Calculated properties

iron cobalt phosphide (FeCoP) (Pnma) was studied in DFT (PBE), where its density of states within about 0.4 eV of the Fermi level equals 0.622 states/eV per atom, its spin polarisation near the Fermi level equals -44.70 % and its largest spin moment on one atom equals 1.675 μB.
Within DFT (PBEsol), a (11$\bar{2}$0)-oriented InGaAsSb surface (P3m1) (d$_{slab}$ = 4.4 Å) is found to have an ionization energy of 5.14 eV.
Within DFT (PBE), a (11$\bar{2}$0)-oriented WSiC$_2$ surface (P6$_3$mc) (d$_{slab}$ = 7.7 Å) (remark: doubtful: it includes the strain energy of another functional's geometry) is found to have a surface energy of 1.93 J/m2.
wurtzite AlAs (P6$_3$mc) was studied in HSE06 hybrid DFT, where its calculated band gap equals 2.41 eV. As measured, AlAs (F-43m) has a band gap of 2.16 eV (approximate).
A neutral Ni vacancy in Ni2B (I4/mcm) (24-atom cell) was studied in r2SCAN meta-GGA, where its density of states within about 0.4 eV of the Fermi level equals 0.610 states/eV per atom.
Within HSE03, the (0001) surface of hexagonal-diamond Ge (P63/mmc) (6.6 Å film, hydrogen-capped) is found to have a calculated band gap of 1.10 eV.
zirconium tantalum silicide (ZrTaSi$_2$) (R$\bar{3}$m) was studied in DFT (PBE), where its density of states within about 0.4 eV of the Fermi level equals 0.513 states/eV per atom.
Within r2SCAN meta-GGA, a (11$\bar{2}$0)-oriented CdGePAs surface (R3m) (d$_{slab}$ = 4.1 Å) is found to have an electron affinity of 4.36 eV.
Within PBE+D3(BJ), Se (P3121) (under -1% of biaxial strain in the (0001) plane) is found to have a calculated widest gap near the Fermi level of 0.294 eV and a calculated gap between filled and empty levels of 0.294 eV. In experiments on unstrained Se (P3121), the band gap is 1.74 eV.
Within PET-OMAD-S (machine-learned potential), a (110) slab of tantalum vanadium carbide (TaVC$_2$) (P4/mmm) (d$_{slab}$ = 6.5 Å) is found to have a surface energy of 1.48 J/m2.
Within r2SCAN meta-GGA, molybdenum tantalum vanadium oxide (MoTaV$_2$O$_8$) (Cm) is found to have a largest spin moment on one atom of 1.493 μB.
A (100) slab of tungsten molybdenum silicide (WMoSi$_4$) (C2/m) (d$_{slab}$ = 11.7 Å) was studied in DFT (PBEsol), where its density of states within about 0.2 eV of the Fermi level equals 0.411 states/eV per atom.